{"compound": "Be1 Hg1 S4 Zn2", "space_group": "R3m", "system": "-1.5% uniaxial strain along [1-100]", "method": "DFT (PBEsol)", "E_strained − E_unstrained [meV/atom]": 1.053, "uniaxial normal stress (compression negative) [GPa]": -1.158}
{"compound": "Ir2 Nb1 Ru4 Ta1", "space_group": "I4/mmm", "method": "DFT (PBEsol)", "C33 [GPa]": 451.8, "C44 [GPa]": 230.2, "Poisson's ratio (Hill)": 0.275, "longitudinal wave velocity of the polycrystalline aggregate [km/s]": 5.962, "aggregate shear-wave velocity V_S [km/s]": 3.324, "elastic Debye temperature θ_D [K]": 452.9}
{"compound": "Mg3 O5 Sr2", "space_group": "Immm", "system": "+1.6% uniaxial strain along [001], other dimensions held", "method": "LDA (VWN)", "calculated band-gap energy [eV]": 1.8}
{"compound": "Ac1 Cu1 O1 Te1", "space_group": "P4/nmm", "system": "+2% biaxial strain in the (001) plane", "method": "r2SCAN meta-GGA", "frequency of the lowest Γ-point optical mode (negative values denote imaginary frequencies) [cm-1]": -28.08, "average high-frequency dielectric constant": 7.423, "polarization-averaged long-wavelength refractive index": 2.724}
{"compound": "ordered Cs₀.₅K₀.₅H", "space_group": "R3m", "method": "r2SCAN meta-GGA", "effective mass of electrons [m0]": 0.47}
{"compound": "Cu2 Mn1 Sb1", "space_group": "Fm3̄m", "method": "PBEsol+DMFT", "maximum dynamically screened moment of a d shell in the paramagnetic state [μB]": 3.589, "maximum short-time (τ = 0) d-shell moment [μB]": 3.687}
{"compound": "Mo1 Pd1 Ta2", "space_group": "P4/mmm", "method": "EAM (force field)", "VRH shear modulus G [GPa]": 64.24, "Young's modulus E in the Hill approximation [GPa]": 175.2, "C11 [GPa]": 266.3, "C12 [GPa]": 182.0, "C13 [GPa]": 191.5, "C33 [GPa]": 260.6}
{"compound": "Au1 Hf1 In1", "space_group": "F4̄3m", "method": "r2SCAN meta-GGA", "mean atomic volume [Å³ per atom]": 22}
{"compound": "B2 Ca1 Hf1 O6", "space_group": "R3̄c", "method": "HSE06 hybrid DFT", "calculated smallest direct gap [eV]": 7.006}
{"compound": "Al1 In1 P1 Sb1", "space_group": "Pm", "method": "PET-OMat-S (machine-learned potential)", "formation energy per atom [eV per atom]": -0.2}
{"compound": "Ti3TaC2", "space_group": "R-3m", "method": "MACE-MPA-0 (machine-learned potential)", "mean atomic volume [Å³ per atom]": 13}
{"compound": "CaBiS2Br", "space_group": "C2/m", "system": "+2% biaxial strain in the (010) plane", "method": "r2SCAN meta-GGA", "E_strained − E_unstrained [meV/atom]": 3.891, "mean in-plane stress σ_∥ (positive = tensile) [GPa]": 1.073}